First-principles data

optB88-vdW//rev-vdW-DF2 run on dissociation of adsorbed BH₃ to adsorbed BH₂ and H on Ir(111) with 1.9 preadsorbed acetylacetonate ligands per nm², 1.61 nm² cell, acac: acetylacetonate (remark: the same calculation in rev-vdW-DF2 missed its lab check on clean surfaces' barriers; the saddle is mainly another motion than the bond's breaking; further bonds break past the saddle) finished: energy barrier for the surface reaction from the adsorbed initial state = 0.02 eV, activation barrier for the back reaction starting from separately adsorbed products = 0.01 eV
RPBE//rev-vdW-DF2 run on reaction Mo(CH2CHCH2)Cp(CO)2* → Mo(cyclo[CCHCHCHCH])(CH2CHCH2)(CO)2* + H* on Mo(321) precovered with 10.8 H per nm², supercell area of 1.67 nm² (remark: an adsorbate's ring lies on the surface, and has nearly left its metal; the barrier may be too high, as the path starts above the reactants' lowest state; the barrier may be too low, as DFT didn't follow the whole path; the reactant is unbound in this method, so this means little) finished: energy barrier for the surface reaction from the adsorbed initial state = 0.34 eV
optB88-vdW//rev-vdW-DF2 run on surface dissociation step CH₂NH₂* + * → CH₂NH* + H* on Al/Ru-terminated RuAl(110) (remark: the same calculation in rev-vdW-DF2 missed its lab check) finished: energy barrier for the surface reaction from the adsorbed initial state = 1.04 eV
optB88-vdW//rev-vdW-DF2 run on dissociation of adsorbed CH₃OH into CH₃O* and H* on Ru(0001) bearing 1.3 2,4-dimethylpentadienyl per nm², 1.59 nm² cell, dmpd: 2,4-dimethylpentadienyl (remark: the same calculation in rev-vdW-DF2 missed its lab check on clean surfaces' barriers) finished: energy barrier for the surface reaction from the adsorbed initial state = 0.50 eV, activation barrier for the back reaction starting from separately adsorbed products = 1.08 eV
RPBE//rev-vdW-DF2 run on CH₃CH₂OH(ads) → CH₃CHOH(ads) + H(ads) on Me-amd-precovered (2.5 nm⁻²) Rh(111), 1.57 nm² cell, Me-amd: N,N'-dimethylacetamidinate (remark: the reactant is unbound in this method, so this means little) finished: energy barrier for the surface reaction from the adsorbed initial state = 1.08 eV
RPBE//rev-vdW-DF2 run on reaction HfH(Cp)* → Hf(Cp)* + H* on Hf/N-terminated HfN(100) finished: energy barrier for the surface reaction from the adsorbed initial state = 0.88 eV
RPBE//rev-vdW-DF2 run on reaction Al(Me-amd)* → Al* + Me-amd* on Al/Cu-terminated θ-CuAl2(101), Me-amd: N,N'-dimethylacetamidinate finished: energy barrier for the surface reaction from the adsorbed initial state = 0.83 eV